* RuO₅P [C2/c, monoclinic]: r2SCAN shear modulus 67.5 GPa, Young's modulus of elasticity 161 GPa, lateral contraction ratio ν 0.20, mass per unit volume 4.32 g/cc, bulk modulus (K) 58.8 GPa, universal anisotropy index (5G_V/GR + KV/KR − 6) 3.7